The band of the antisymmetric Hf-Cl stretch of Cl bonded to Hf (the lower in wavenumber of 2 such; one mode per cell) at the reacting site after the step Hf-O-H* + HfCl4 → Hf-O-HfCl3* + HCl (earlier: HfCl4 binds at O-H and loses Cl as HCl, then H2O replaces the grafted group's Cl with OH, releasing HCl (three times)) on α-cristobalite SiO2(101) with 4.9 single silanols per nm² (1.6 nm² cell) was studied in r²SCAN+rVV10 (remark: the product may have lower forms; less sure, as it couples to atoms that were held), where its band composition (share of the assigned motion) equals 74 %.